When H elimination from cyclo[CH2CHCHCHCHCH]* to give C6H6* and H* on the (111) facet of Mo is calculated with harmonic transition-state theory on RPBE//rev-vdW-DF2, the log10 of the forward rate constant in s⁻¹ (200 °C) is 10.8, the log10 of the forward rate constant in s⁻¹ (300 °C) is 11.2, the log10 of the forward rate constant in s⁻¹ (400 °C) is 11.5 and the log10 of the backward rate constant in s⁻¹ (300 °C, per site at unit coverages) is 5.2.
When the reaction Ru(cyclo[CCHCHCHCH])(Cp)* → Ru(Cp)* + cyclo[CCHCHCHCH]* on Ru(10-11) is calculated with harmonic transition-state theory on RPBE//rev-vdW-DF2, the log10 of the forward rate constant in s⁻¹ (200 °C) is 6.2, the log10 of the forward rate constant in s⁻¹ (300 °C) is 7.4, the log10 of the forward rate constant in s⁻¹ (400 °C) is 8.2 and the log10 of the backward rate constant in s⁻¹ (300 °C, per site at unit coverages) is 5.8.